Simulation summary

orthorhombic Sr-Pd-Cu compound Sr4PdCu3 (space group Pmm2, #25) | r²SCAN | calculated density: 4.79 g/cm3 | decomposition energy ΔE_d (compound minus competing phases): 26 meV per atom | E_coh: 3.06 eV per atom | density of states at the Fermi level: 0.45 per eV per atom
Al2GeO5 (space group Pnnm) | r²SCAN | calculated density: 3.79 g/cm3 | decomposition energy ΔE_d (compound minus competing phases): 22 meV per atom | E_coh: 5.90 eV per atom
tetragonal YZrMn4Ge4 (yttrium zirconium manganese germanide) (space group P4/mmm, #123) | r²SCAN | calculated density: 6.66 g/cm3 | decomposition energy ΔE_d (compound minus competing phases): 58 meV per atom | E_coh: 4.31 eV per atom | density of states at the Fermi level: 0.49 per eV per atom
tetragonal Gd4Si2O7Se3 (space group I41/amd, #141) | r²SCAN | calculated density: 6.83 g/cm3 | decomposition energy ΔE_d (compound minus competing phases): 0 meV per atom | E_coh: 6.36 eV per atom
ZnGa2SiAs4 (space group I-42m) | r2SCAN+rVV10 | calculated density: 5.06 g/cm3 | decomposition energy ΔE_d (compound minus competing phases): 1 meV per atom | E_coh: 3.45 eV per atom
monoclinic BiBO3 (space group P21/c, #14) | r2SCAN+rVV10 | calculated density: 6.91 g/cm3 | decomposition energy ΔE_d (compound minus competing phases): 11 meV per atom | E_coh: 5.47 eV per atom
triclinic RuAl24B7N32 (space group P1, #1) | r²SCAN | calculated density: 3.41 g/cm3 | decomposition energy ΔE_d (compound minus competing phases): 236 meV per atom | E_coh: 5.81 eV per atom
HfCu2Al5 (space group I4/mmm) | r²SCAN | calculated density: 6.17 g/cm3 | decomposition energy ΔE_d (compound minus competing phases): 24 meV per atom | E_coh: 4.35 eV per atom | density of states at the Fermi level: 0.25 per eV per atom
orthorhombic Ca-Pd-Pb compound CaPdPb (space group Pnma, #62) | r²SCAN | calculated density: 8.23 g/cm3 | decomposition energy ΔE_d (compound minus competing phases): -43 meV per atom | E_coh: 3.70 eV per atom | density of states at the Fermi level: 0.43 per eV per atom
monoclinic Bi2MgSnO6 (bismuth magnesium tin oxide) (space group P21/c, #14) | r2SCAN+rVV10 | calculated density: 8.64 g/cm3 | decomposition energy ΔE_d (compound minus competing phases): 29 meV per atom | E_coh: 4.57 eV per atom
hexagonal Zr10Ga3Sb3 (zirconium gallium antimonide) (space group P-62m, #189) | r²SCAN | calculated density: 7.21 g/cm3 | decomposition energy ΔE_d (compound minus competing phases): 23 meV per atom | E_coh: 5.29 eV per atom | density of states at the Fermi level: 0.47 per eV per atom
monoclinic LiGaI3 (lithium gallium iodide) (space group P21/m, #11) | r2SCAN+rVV10 | calculated density: 4.52 g/cm3 | decomposition energy ΔE_d (compound minus competing phases): -22 meV per atom | E_coh: 2.68 eV per atom
Zr2Ni3Al5 (space group R3m) | r²SCAN | calculated density: 5.58 g/cm3 | decomposition energy ΔE_d (compound minus competing phases): 44 meV per atom | E_coh: 4.97 eV per atom | density of states at the Fermi level: 0.44 per eV per atom
CaPt3As (space group P4/nmm) | r²SCAN | calculated density: 12.57 g/cm3 | decomposition energy ΔE_d (compound minus competing phases): 18 meV per atom | E_coh: 5.20 eV per atom | density of states at the Fermi level: 0.56 per eV per atom
monoclinic Rb6AlSb3 (rubidium aluminum antimonide) (space group P21/m, #11) | r2SCAN+rVV10 | calculated density: 3.79 g/cm3 | decomposition energy ΔE_d (compound minus competing phases): -37 meV per atom | E_coh: 2.28 eV per atom
monoclinic Rb4RuO4 (rubidium ruthenium oxide) (space group C2/m, #12) | r²SCAN | calculated density: 4.40 g/cm3 | decomposition energy ΔE_d (compound minus competing phases): -15 meV per atom | E_coh: 3.65 eV per atom
orthorhombic Ag2GeS3 (space group Cmc21, #36) | r2SCAN+rVV10 | calculated density: 4.85 g/cm3 | decomposition energy ΔE_d (compound minus competing phases): 13 meV per atom | E_coh: 3.54 eV per atom; vs measured: density 4.82 g/cm³ (orthorhombic, experimental)
BiGa2Te3 (space group Immm) | r2SCAN+rVV10 | calculated density: 7.15 g/cm3 | decomposition energy ΔE_d (compound minus competing phases): 169 meV per atom | E_coh: 2.87 eV per atom | density of states at the Fermi level: 0.42 per eV per atom
K3NaHf2Se6 (space group C2/m), no spin | r2SCAN+rVV10 | calculated density: 5.09 g/cm3 | E_coh: 4.38 eV per atom
monoclinic Sc-Ru-Hg compound Sc17Ru9Hg9 (space group Cm, #8) | MS2 | calculated density: 8.71 g/cm3 | density of states at the Fermi level: 0.47 per eV per atom
monoclinic ScIrO4 (scandium iridium oxide) (space group P2/c, #13) | r²SCAN | calculated density: 7.35 g/cm3 | decomposition energy ΔE_d (compound minus competing phases): 74 meV per atom | E_coh: 5.76 eV per atom | density of states at the Fermi level: 0.21 per eV per atom
orthorhombic Nb4O5 (niobium oxide) (space group Cmmm, #65) | r2SCAN+rVV10 | calculated density: 6.81 g/cm3 | decomposition energy ΔE_d (compound minus competing phases): 26 meV per atom | E_coh: 7.03 eV per atom | density of states at the Fermi level: 0.24 per eV per atom
α-W2ZrO8 | r2SCAN+rVV10 | calculated density: 5.03 g/cm3 | decomposition energy ΔE_d (compound minus competing phases): 87 meV per atom | E_coh: 6.79 eV per atom; vs measured: density 5.08 g/cm³
monoclinic Cs2SnSe3 (cesium tin selenide) (space group C2/m, #12) | r2SCAN+rVV10 | calculated density: 4.38 g/cm3 | decomposition energy ΔE_d (compound minus competing phases): -29 meV per atom | E_coh: 3.30 eV per atom
orthorhombic KCu2VSe4 (potassium copper vanadium selenide) (space group Ama2, #40) | r²SCAN | calculated density: 4.46 g/cm3 | decomposition energy ΔE_d (compound minus competing phases): -4 meV per atom | E_coh: 3.75 eV per atom
monoclinic ordered In0.5Ga1.5O3 (space group Cm, #8) | r²SCAN | calculated density: 6.10 g/cm3 | decomposition energy ΔE_d (compound minus competing phases): 23 meV per atom | E_coh: 4.77 eV per atom
monoclinic YS2 (yttrium sulfide) (space group C2/m, #12) | r²SCAN | calculated density: 3.69 g/cm3 | decomposition energy ΔE_d (compound minus competing phases): 3 meV per atom | E_coh: 5.35 eV per atom; vs measured: YS2 (phase not stated): density 4.35 g/cm³ (x-ray)
tetragonal Sn8TiMg7Cu16Te32 (space group I-42m, #121) | r2SCAN+rVV10 | calculated density: 5.51 g/cm3 | decomposition energy ΔE_d (compound minus competing phases): 50 meV per atom | E_coh: 3.33 eV per atom
hexagonal CrMn6Ge6 (chromium manganese germanide) (space group P6/mmm, #191) | r²SCAN | calculated density: 7.42 g/cm3 | decomposition energy ΔE_d (compound minus competing phases): 56 meV per atom | E_coh: 3.64 eV per atom | density of states at the Fermi level: 0.34 per eV per atom
orthorhombic Ca2Ge | r2SCAN+rVV10 | calculated density: 3.08 g/cm3 | decomposition energy ΔE_d (compound minus competing phases): -75 meV per atom | E_coh: 3.56 eV per atom
monoclinic SnSrGeO5 (space group C2/c, #15) | r²SCAN | calculated density: 5.49 g/cm3 | decomposition energy ΔE_d (compound minus competing phases): -21 meV per atom | E_coh: 5.15 eV per atom
orthorhombic ordered Mg0.25Cd0.75S (space group Pmn21, #31) | r2SCAN+rVV10 | calculated density: 4.17 g/cm3 | decomposition energy ΔE_d (compound minus competing phases): 13 meV per atom | E_coh: 3.27 eV per atom